{"compound": "hexagonal OsTa2V3", "space_group": "P63/mmc", "system": "(10-12) slab", "method": "DFT-r2SCAN", "E_vac − E_F [eV]": 4.01}
{"compound": "Co2HfGa", "space_group": "Fm-3m", "system": "(110) surface", "method": "DFT-r2SCAN", "E_vac − E_F [eV]": 4.29}
{"compound": "monoclinic La2Ni", "space_group": "C2/m", "system": "(20-1) slab", "method": "DFT-r2SCAN", "E_vac − E_F [eV]": 3.00}
{"compound": "tetragonal Cu2Hf2In", "space_group": "P42/mnm", "system": "(211) slab", "method": "DFT-r2SCAN", "E_vac − E_F [eV]": 4.03}
{"compound": "tetragonal BGaTa4", "space_group": "P4/mcc", "system": "(332) slab", "method": "DFT-r2SCAN", "E_vac − E_F [eV]": 4.43}
{"compound": "hexagonal Ge3Zr5", "space_group": "P63/mcm", "system": "(0001) slab", "method": "DFT-r2SCAN", "E_vac − E_F [eV]": 3.26}
{"compound": "tetragonal Al7La2Mg", "space_group": "P-4m2", "system": "(112) slab", "method": "r2SCAN+rVV10", "E_vac − E_F [eV]": 4.11}
{"compound": "orthorhombic Pd2Ta", "space_group": "Immm", "system": "(001) slab", "method": "DFT-r2SCAN", "E_vac − E_F [eV]": 4.76}
{"compound": "GdSi2", "space_group": "I41/amd", "system": "(105) surface", "method": "DFT-r2SCAN", "E_vac − E_F [eV]": 3.85}
{"compound": "Ti5As3", "space_group": "Pnma", "system": "(010) surface", "method": "DFT-r2SCAN", "E_vac − E_F [eV]": 4.13}
{"compound": "triclinic Al13Fe2", "space_group": "P-1", "system": "(012) slab", "method": "DFT-r2SCAN", "E_vac − E_F [eV]": 4.13}
{"compound": "rhombohedral HfN5Y4", "space_group": "R-3m", "system": "(10-17) slab", "method": "DFT-r2SCAN", "E_vac − E_F [eV]": 2.43}
{"compound": "rhombohedral Nb3O", "space_group": "R-3c", "system": "(10-10) slab", "method": "DFT-r2SCAN", "E_vac − E_F [eV]": 3.55}
{"compound": "tetragonal SZr3", "space_group": "P42/n", "system": "(111) slab", "method": "DFT-r2SCAN", "E_vac − E_F [eV]": 3.43}
{"compound": "orthorhombic IrMn5", "space_group": "Cmmm", "system": "(131) slab", "method": "DFT-r2SCAN", "E_vac − E_F [eV]": 4.65}
{"compound": "rhombohedral CoO6Ra4", "space_group": "R-3c", "system": "(11-20) slab, no spin", "method": "r2SCAN+rVV10", "E_vac − E_F [eV]": 2.44}